First-principles data

Calculations on a Hg substitutional on Sn (Hg_Sn) in cassiterite (stannic oxide) (charge +1, spin 1/2, about C2h symmetry, nucleus: Sn with 6 O at 2.03 to 2.09 Å, 2.03 Å from the atom with the most spin, mean of 2 alike) with DD-PBE0 on HSE06 geometries (remark: the isotropic part lacks core polarization) yield an a_iso(¹¹⁹Sn) of 184 MHz and an anisotropic ¹¹⁹Sn hyperfine coupling constant b (A∥ = a + 2b) of -2.10 MHz.